DFT results

formula, space group, case, functional, remark, mean distance from the doped site to its 16 nearest neighbours [Å]
Cu4InSb, F-43m, "Pb substituting for Sb, 1 in 4", DFT (r2SCAN), "doubtful: the k-mesh, or the interpolation on it, may be too coarse", 3.038